DFT results

Formula; Case; Method; Remark; Result
α-quartz SiO2; H_i, total spin moment of 1 μB in the 0 charge state and 0 μB in the -1 charge state; DD-r2SCAN; "one charge is never the lowest (negative U); such values missed their lab check"; "relaxation energy in charge state 0, from the equilibrium geometry of charge state -1 2.90 eV; Huang–Rhys factor on the q = 0 potential energy surface, starting from the q = -1 structure 80; effective phonon energy ħΩ in charge state 0, along the 0/-1 configuration coordinate 33 meV; relaxation energy in charge state -1, from the equilibrium geometry of charge state 0 2.75 eV; Huang–Rhys factor on the q = -1 potential energy surface, starting from the q = 0 structure 43; effective phonon energy ħΩ in charge state -1, along the 0/-1 configuration coordinate 60 meV"
hydroxyl-covered monoclinic HfO2(-111) with OH densities of 2.3 nm⁻² (terminal) and 2.3 nm⁻² (bridging); "C atom (in C3H7Cl2Si; bonded to 3 H and C) of the adsorbed product of the step O-H* + Si(nPr)Cl3 → O-Si(nPr)Cl2* + HCl, surface concentration Γ = 0.76 nm⁻²"; r2SCAN ΔSCF on r2SCAN+rVV10 geometries; "not checked against measurements; the product may have lower forms"; "core-level C 1s binding-energy shift (relative to C bonded to 3 H and C in gaseous Si(nPr)Cl3) -1.34 eV; initial-state part of the C 1s shift (relative to C bonded to 3 H and C in gaseous Si(nPr)Cl3) -0.60 eV; final-state (screening) part of the C 1s shift (relative to C bonded to 3 H and C in gaseous Si(nPr)Cl3) -0.74 eV"
sapphire (Al2O3); Ga_Al–O_i complex, charge -2, atom: O with 4 Al at 1.87 to 1.92 Å and 4 O at 2.14 to 2.43 Å, part of the defect; HSE06 ΔSCF on r2SCAN geometries; such values missed their lab check; O 1s XPS chemical shift relative to the defect-free host -2.09 eV
gaseous WCl5(OEt); -; PBE0-D3(BJ); -; "magnitude of the dipole moment 4.35 D; HOMO energy level -8.68 eV; calculated E_LUMO − E_HOMO 3.97 eV; E_ZPVE 203.4 kJ/mol; standard-state entropy at 298 K 493 J/(mol K); wavenumber of the strongest IR-active mode in the harmonic approximation 368 cm^-1"